Calculated properties

- Hf2Sn (Cmmm), -1% biaxial strain in the (100) plane: HSE06 near-Fermi-level density of states (DOS, window half-width ≈ 0.2 eV) 0.471 states/eV per atom, strain-induced change in total energy 2.061 meV/atom, average in-plane stress (tensile positive) -1.540 GPa
- Sn2PbSi5 (P-42m), under uniaxial strain of -2.25% in the [001] direction: LDA near-Fermi-level density of states (DOS, window half-width ≈ 0.2 eV) 0.016 states/eV per atom, strain-induced change in total energy 3.297 meV/atom, uniaxial stress σ (positive in tension) -1.835 GPa
- Ga3B2NAs4 (R3m): LDA near-Fermi-level density of states (DOS, window half-width ≈ 0.2 eV) 0.073 states/eV per atom
- RbMoTeO6 (P312), under uniaxial strain of -1% in the [0001] direction: r²SCAN near-Fermi-level density of states (DOS, window half-width ≈ 0.2 eV) 0.205 states/eV per atom
- LiSrZnF6 (P312), +1.5% biaxial strain parallel to (0001): WC near-Fermi-level density of states (DOS, window half-width ≈ 0.2 eV) 1.073 states/eV per atom, strain-induced change in total energy 1.033 meV/atom, average in-plane stress (tensile positive) 1.073 GPa
- Zr2AuC (R-3m): r²SCAN near-Fermi-level density of states (DOS, window half-width ≈ 0.2 eV) 0.741 states/eV per atom, avg. Fermi velocity v_F 3.152 10⁵ m/s, Drude plasma energy ħω_p averaged over directions 3.745 eV, Drude ħω_p (ab-plane component) 3.972 eV, unscreened plasma frequency along c 3.244 eV, directionally averaged resistivity–mean free path product 12.62 10⁻¹⁶ Ω m²
- ScGa2Al3 (P-4m2): LDA (VWN) near-Fermi-level density of states (DOS, window half-width ≈ 0.2 eV) 0.478 states/eV per atom
- CePdBi (P63/mmc): LDA near-Fermi-level density of states (DOS, window half-width ≈ 0.2 eV) 3.639 states/eV per atom, spin polarization P close to the Fermi level 88.01 %, maximum local spin moment 0.827 μ_B
- Fe3GeAl2 (P4/mmm): LDA near-Fermi-level density of states (DOS, window half-width ≈ 0.2 eV) 0.966 states/eV per atom, spin polarization P close to the Fermi level -28.20 %, maximum local spin moment 0.498 μ_B
- AgZnGa6 (P4/mmm), on the lattice of MgZnGa6: WC near-Fermi-level density of states (DOS, window half-width ≈ 0.2 eV) 0.365 states/eV per atom
- TaWGe (P4/nmm), keeping the TaVGe lattice: vdW-DF2 near-Fermi-level density of states (DOS, window half-width ≈ 0.2 eV) 0.538 states/eV per atom
- ZrTaSnSe6 (P3m1): vdW-DF-cx near-Fermi-level density of states (DOS, window half-width ≈ 0.2 eV) 0.305 states/eV per atom
- LaZn3 (Pmmn), keeping the LaAl3 lattice: r²SCAN+SOC near-Fermi-level density of states (DOS, window half-width ≈ 0.2 eV) 0.750 states/eV per atom
- TiCoSi (P-62m): PBEsol (remark: doubtful: the average over energy may be far from the value at the Fermi level itself, and can even change the other way) near-Fermi-level density of states (DOS, window half-width ≈ 0.2 eV) 0.719 states/eV per atom
- YPd2Al (P63/mmc), under 9 GPa pressure: MN12-SX near-Fermi-level density of states (DOS, window half-width ≈ 0.2 eV) 0.431 states/eV per atom
- CaZrIr2 (P4/mmm), -3% biaxial strain parallel to (001): PBEsol near-Fermi-level density of states (DOS, window half-width ≈ 0.2 eV) 0.347 states/eV per atom, strain-induced change in total energy 25.43 meV/atom, average in-plane stress (tensile positive) -7.144 GPa
- TiMo2Ir (F-43m): r²SCAN near-Fermi-level density of states (DOS, window half-width ≈ 0.2 eV) 0.742 states/eV per atom, avg. Fermi velocity v_F 3.545 10⁵ m/s, Drude plasma energy ħω_p averaged over directions 4.206 eV, directionally averaged resistivity–mean free path product 11.52 10⁻¹⁶ Ω m²
- In2NAs (P3m1), +3% biaxial strain parallel to (10-10): r²SCAN near-Fermi-level density of states (DOS, window half-width ≈ 0.2 eV) 0.178 states/eV per atom, Drude plasma energy ħω_p averaged over directions 2.122 eV, directionally averaged resistivity–mean free path product 52.59 10⁻¹⁶ Ω m², strain-induced change in total energy 16.13 meV/atom, average in-plane stress (tensile positive) 3.848 GPa
- TiMoS4 (R3m): r²SCAN+D3(BJ) near-Fermi-level density of states (DOS, window half-width ≈ 0.2 eV) 0.287 states/eV per atom
- NiCu3 (Pm-3m), keeping the PtCu3 lattice: r²SCAN near-Fermi-level density of states (DOS, window half-width ≈ 0.2 eV) 0.667 states/eV per atom, avg. Fermi velocity v_F 3.952 10⁵ m/s, maximum local spin moment 0.000 μ_B, Drude plasma energy ħω_p averaged over directions 5.662 eV, directionally averaged resistivity–mean free path product 8.469 10⁻¹⁶ Ω m²
- Ru2Co2PtNi (P4/mmm): HSEsol near-Fermi-level density of states (DOS, window half-width ≈ 0.2 eV) 0.475 states/eV per atom, spin polarization P close to the Fermi level -11.08 %, maximum local spin moment 2.374 μ_B
- CaAg2Ge2 (I4/mmm), +2% uniaxial deformation along [110], cell otherwise fixed: r²SCAN near-Fermi-level density of states (DOS, window half-width ≈ 0.2 eV) 0.287 states/eV per atom, strain-induced change in total energy 2.432 meV/atom, uniaxial stress σ (positive in tension) 1.832 GPa
- copper germanium sulfide (Imm2), under uniaxial strain of +2.4% in the [001] direction: LDA near-Fermi-level density of states (DOS, window half-width ≈ 0.2 eV) 0.081 states/eV per atom, strain-induced change in total energy 1.938 meV/atom, uniaxial stress σ (positive in tension) 1.540 GPa
- TiRu3 (Pm-3m): TM near-Fermi-level density of states (DOS, window half-width ≈ 0.2 eV) 1.167 states/eV per atom, avg. Fermi velocity v_F 4.322 10⁵ m/s
- Ta2VC (P63/mmc), on the lattice of Ta2AlC: HLE17 near-Fermi-level density of states (DOS, window half-width ≈ 0.2 eV) 0.603 states/eV per atom, spin polarization P close to the Fermi level 30.61 %, maximum local spin moment 2.217 μ_B
- V2Fe (P-3m1), keeping the V2Ru lattice: HISS+SOC near-Fermi-level density of states (DOS, window half-width ≈ 0.2 eV) 0.216 states/eV per atom
- ordered Mg0.25Hg0.75O (P-43m): PBEsol near-Fermi-level density of states (DOS, window half-width ≈ 0.2 eV) 0.246 states/eV per atom
- HfCoNiSi3 (R3m): r²SCAN-L near-Fermi-level density of states (DOS, window half-width ≈ 0.2 eV) 0.331 states/eV per atom
- Ti5Fe (P4/mmm): r²SCAN near-Fermi-level density of states (DOS, window half-width ≈ 0.2 eV) 1.115 states/eV per atom
- TiPdZn2 (F-43m): PBEsol near-Fermi-level density of states (DOS, window half-width ≈ 0.2 eV) 0.492 states/eV per atom, avg. Fermi velocity v_F 3.109 10⁵ m/s, polycrystalline shear modulus in the Voigt-Reuss-Hill approximation 36.49 GPa, aggregate Young's modulus Y (VRH) 101.1 GPa, c11 156.9 GPa, c12 141.1 GPa
- VCr2 (I4/mmm): TM near-Fermi-level density of states (DOS, window half-width ≈ 0.2 eV) 0.510 states/eV per atom, avg. Fermi velocity v_F 5.296 10⁵ m/s
- CaAg2In (P4/mmm): AM05 near-Fermi-level density of states (DOS, window half-width ≈ 0.2 eV) 0.486 states/eV per atom